1. [Zn(C2H4N4)(H2O)5]²⁺ in aqueous solution, octahedral, singlet, ligand bound by 1 ring N, protonated at ring N; ligand, in any protonation state: 3-amino-1,2,4-triazole: B3LYP-D4/C-PCM with no outer waters distance from the Zn center to the ligand's coordinated ring nitrogen 2.061 angstrom, shortest zinc–water bond length 2.148 angstrom, longest Zn–O(aqua) distance 2.179 angstrom
2. [Zn(C2H3N3)2(H2O)4]²⁺ in aqueous solution, octahedral, singlet, ligand bound by 2 ring N, protonated at ring N ×2; ligand, in any protonation state: 1,2,4-triazole: B3LYP-D4/C-PCM with no outer waters distance from the Zn center to the ligand's coordinated ring nitrogen 2.110 angstrom, Zn–Ow bond distance 2.170 angstrom